DFT results

## Na2SiB3 in R-3m
HSE06 results
theoretical least direct gap: 1.73 eV

## tetragonal Ca$_4$OPSb in P4/nmm
r2SCAN+rVV10 results
theoretical least direct gap: 0.90 eV